Calculated properties

Task: estimate the RPBE ΔSCF on r2SCAN+rVV10 geometries result for an N atom (bonded to 2 H and N; donating an H bond to O) of intact adsorbed N2H4 on Ru(0001)-(2×2) with 0.25 ML of O in hcp sites (surface concentration Γ = 0.99 nm⁻²).
Answer: N 1s core-level binding energy relative to EF (calibrated against one experimental peak) 399.41 eV

Q: What does ωB97M-V//r2SCAN+rVV10 give for the etch step (*O)3Si(OH) + HBr(g) → (*O)3SiBr + H2O(g) (HBr replacing OH) on hydroxylated (101) surface of α-cristobalite SiO2 with 4.9 single silanol groups nm⁻² (in-plane supercell area: 1.63 nm2) (remark: not checked against measurements)?
A: The adsorption energy of the unreacted molecule (negative = exothermic) is -0.27 eV, the reaction energy from the separated reactants to the separated products is 0.36 eV, the ΔE (separated reactants → separated products, best site) is 0.25 eV, the energy of the adsorbed products relative to the separated reactants, before desorption is -0.21 eV and the desorption energy (E_des) of the gas-phase product is 0.57 eV.

Q: What does r2SCAN with spin–orbit coupling + Boltzmann transport with a constant mean free path give for Sr3Ir4Sn4 in I-43m (r2SCAN structure) (remark: the same calculation in r2SCAN missed its lab check; the mean Hall coefficient's sign depends on the scattering that is assumed)?
A: The ordinary RH (295 K, B → 0) is 4.74 ×10⁻¹⁰ m³/C.

Q: What does ωB97M-V with measured sublimation enthalpies give for the reaction 1/2 [IrCl3]2(g) + 3/2 SiH4(g) → Ir(s) + 3/2 SiCl2(g) + 3 H2(g) (remark: this method missed its lab check)?
A: The ΔH(298 K) of reaction is -2.71 eV.